DFT results

Within HSE06+SOC, Ag1 Al1 Si1 Te4 in I-4 is found to have an undoped electrical conductivity over relaxation time at 900 K of 0.00029 ×10¹⁸ per Ω m s. ordered In0.5Al0.5P in P-4m2 was studied in DFT (r2SCAN), where its average on-site force constant of In equals 154 N/m, its average on-site force constant of Al equals 165 N/m and its average on-site force constant of P equals 180 N/m. Within HSE06+SOC, valence-band holes in ordered Mg0.5Zn0.5O in I-42d is found to have an absolute Seebeck coefficient S(T = 600 K) at doping level N = 1e+18 cm⁻³ of 825 uV/K, an absolute Seebeck coefficient S(T = 600 K) at doping level N = 1e+19 cm⁻³ of 627 uV/K, an absolute Seebeck coefficient S(T = 600 K) at doping level N = 1e+20 cm⁻³ of 429 uV/K and an absolute Seebeck coefficient S(T = 600 K) at doping level N = 1e+21 cm⁻³ of 238 uV/K. Within r2SCAN+rVV10, Ce1 S6 Sb2 Tl2 in C2/m is found to have an energy above the convex hull of 68 meV per atom, an E_coh of 3.81 eV per atom, a density ρ of 5.33 g cm⁻³ and an energy of formation including the spin-orbit interaction of -0.771 eV per atom. Holes in Rb2Pb(SeO4)2 in R-3m was studied in r2SCAN+SOC, where its maximum S²σ/τ at 300 K equals 16 ×10¹⁰ W/(m K² s), its maximum S²σ/τ at 600 K equals 23 ×10¹⁰ W/(m K² s) and its maximum S²σ/τ at 900 K equals 25 ×10¹⁰ W/(m K² s). Within r2SCAN+SOC, electrons in Cu2ScGaO4 in P-3m1 is found to have a maximum S²σ/τ at 300 K of 2.9 ×10¹⁰ W/(m K² s), a maximum S²σ/τ at 600 K of 7.7 ×10¹⁰ W/(m K² s) and a maximum S²σ/τ at 900 K of 13 ×10¹⁰ W/(m K² s). Pr2Ti2O5S2 in I4/mmm was studied in r2SCAN+SOC (remark: The undoped crystal's own electrons and holes change the coefficient by 10 μV/K or more up to 10¹⁸ per cm³ at 900 K, and the second set's often at heavier doping and lower temperature too. Those values hang on the gap, and on giving electrons and holes the same relaxation time. r2SCAN usually makes a gap too narrow. In the DFT code and without spin-orbit coupling, HSE06 gives these bands a gap of 2.05 eV), where its undoped electrical conductivity over relaxation time at 600 K equals 0.00012 ×10¹⁸ per Ω m s and its undoped electrical conductivity over relaxation time at 900 K equals 0.0078 ×10¹⁸ per Ω m s. NaBr·2H2O in P21/c was studied in r2SCAN+rVV10, where its nearest-neighbour O–H distance equals 0.97 Å, its nearest-neighbour H–Br distance equals 2.33 Å and its nearest-neighbour Na–O distance equals 2.35 Å. Ba1 Co1 O7 P2 in P-1 (at 300 K) was studied in r2SCAN+U, where its phonon frequency below which 50% of the heat is carried equals 49 1/cm and its phonon frequency below which 90% of the heat is carried equals 175 1/cm. Bi1 Ga1 Pd2 Ti2 in I-42d (at 600 K) was studied in DFT (r2SCAN), where its phonon thermal conductivity (κ_ph) equals 3.9 W m⁻¹ K⁻¹, its phonon thermal conductivity of the isotopically pure crystal equals 3.9 W m⁻¹ K⁻¹, its polycrystalline lattice thermal conductivity (100 nm grain size) equals 2.2 W m⁻¹ K⁻¹, its thermal diffusivity of the lattice equals 1.8 mm²/s, its ρc_v equals 2.13 MJ/(m³ K) and its heat-capacity-weighted anharmonic linewidth-to-frequency ratio in percent equals 1.7. Within DFT (r2SCAN), luzonite-type Ga0.75Al0.25As is found to have a Frohlich parameter (hole) of 0.18 and a Fröhlich α for electrons of 0.079. Within r2SCAN+rVV10, Ag1 Te2 Y1 in P3m1 (at 300 K) is found to have a force from third-order IFCs as % of that from second-order IFCs at classical thermal displacements of 24, a percentage of the inverse lifetime of heat-carrying phonons due to four-phonon collisions of 25 and a tunnelling contribution as a percentage of thermal conductivity of 13. Be1 Cd1 S2 in Pna21 (at 300 K) was studied in DFT (r2SCAN), where its phonon thermal conductivity (κ_ph) equals 7.7 W m⁻¹ K⁻¹, its phonon thermal conductivity of the isotopically pure crystal equals 7.9 W m⁻¹ K⁻¹, its polycrystalline lattice thermal conductivity (100 nm grain size) equals 2.9 W m⁻¹ K⁻¹, its thermal diffusivity of the lattice equals 4.2 mm²/s, its ρc_v equals 1.82 MJ/(m³ K) and its heat-capacity-weighted anharmonic linewidth-to-frequency ratio in percent equals 1.2. Within DFT (r2SCAN), Mg4ZnO5 in C2/m is found to have a highest phonon frequency ω_max of 693 1/cm, an ω_LO,max at Γ of 693 1/cm, a ⟨ω_ph⟩ of 375 1/cm, a Debye temperature from the mean phonon frequency of 719 K, a maximum phonon gap of 0 1/cm and a ZPE of 69.7 meV per atom. Electron carriers in La2 O12 W3 in C2/c was studied in HSE06+SOC, where its maximum S²σ/τ at 300 K equals 4.7 ×10¹⁰ W/(m K² s), its maximum S²σ/τ at 600 K equals 7.6 ×10¹⁰ W/(m K² s) and its maximum S²σ/τ at 900 K equals 8.2 ×10¹⁰ W/(m K² s). Within DFT (r2SCAN), Ca2 La2 Mg1 O12 Ti3 in P1 is found to have a powder SHG coefficient of 3.27 pm/V, a largest second-harmonic generation d coefficient for all-parallel polarisations of 6.41 pm/V and a Miller δ of 0.048 pm/V.